First-principles data

Sr2IrGa2 in #12, (010)-oriented surface, 8.7 Å thick layer by LDA -> density of states within about 0.2 eV of the Fermi level 0.749 states/eV per atom